Computed values

- In2Ge (space group Fm-3m): DFT-PBEsol mean Fermi velocity 9.051 10⁵ m/s
- Cd₂Li₂RbTe₄Tl (space group No. 21): DFT-r2SCAN (remark: doubtful) hole mass (harmonic mean over directions) 0.579 m_e